First-principles data

compound & space group & method & average distance from the Ni site to its 12 nearest neighbors [Å] \\
\hline
CoIrNi2Cu2 & C2/m & DFT-PBEsol & 2.520 \\
Mn$_{2}$Au$_{4}$Ni$_{3}$ & C2/m & DFT-r2SCAN & 2.727 \\
NiPd7Al8 & Cm & DFT-r2SCAN & 2.757 \\
Fe$_{3}$CoNi$_{2}$ & C2/m & DFT-PBEsol & 2.478 \\